1. monolayer PtTe2 on Ti(10-10): r2SCAN+rVV10 with HSE06 band edges (remark: the sheet didn't stay whole; this method failed a lab check: a barrier's change between two contacts, against spectra) electron barrier 1.16 eV, hole barrier -0.505 eV
2. V3Sn(100) contact to MgCN2(01-12): r2SCAN+rVV10 with HSE06 band edges (remark: this method failed a lab check: a barrier's change between two metals on one substrate) electron barrier 1.75 eV, hole barrier 3.27 eV
3. Fm-3m Pt(100) on F-43m YNiSb(100): r2SCAN+rVV10 with HSE06 band edges (remark: this method failed a lab check: a barrier's change between two metals on one substrate) electron barrier 0.237 eV, hole barrier 0.164 eV
4. NiSi2 deposited on InAlP2(110): r2SCAN with HSE06 band edges (remark: this method failed a lab check: a barrier's change between two contacts on one III–V crystal; this method failed a lab check: a barrier's change between two nitrides or other such compounds on Si or Ge) electron barrier 1.08 eV, hole barrier 1.15 eV